{"formula": "Cu₂GeMgSe₄", "sg": "I-42m", "xc": "r²SCAN", "shear modulus [GPa]": 25, "Young's modulus E [GPa]": 66}